Calculated properties

Calculations on a pair made of a Mg atom occupying a Si lattice site and a B atom occupying a C lattice site (Mg<sub>Si</sub>–B<sub>C</sub>) in 4H-carborundum (hexagonal Si site plus cubic (k) C site, M(q = 0) = 1 μ_B, M(q = -1) = 0 μ_B) with DD-r2SCAN (remark: one charge is never the lowest (negative U)) yield a (0/-) acceptor level above the valence band of 0.80 eV and a (0/-) acceptor level below the conduction band of 2.70 eV.
With DD-r2SCAN, we obtain for a pair made of H in an interstitial position and a Ti atom occupying a Hf lattice site (H<sub>i</sub>–Ti<sub>Hf</sub>) in monoclinic hafnium(IV) oxide [P2<sub>1</sub>/c, monoclinic] (M<sub>tot</sub> = 0 μ_B at q = +1, M<sub>tot</sub> = 1 μ_B at q = 0, metastable state at q = +1) a (+/0) donor level above the valence band of 3.60 eV and a (+/0) donor level below the conduction band of 2.98 eV.
With r²SCAN, we obtain for a pair made of H in an interstitial position and a F atom occupying an O lattice site (H<sub>i</sub>–F<sub>O</sub>) in alpha-aluminum(III) oxide (M<sub>tot</sub> = 1 μ_B at q = +3, M<sub>tot</sub> = 0 μ_B at q = +2, metastable state at q = +3) (remark: the pair isn't bound at some charges; one charge would lose its carrier to a band; this method missed its lab check) a (3+/2+) triple donor level above the valence band of -0.49 eV and a (3+/2+) triple donor level below the conduction band of 7.64 eV.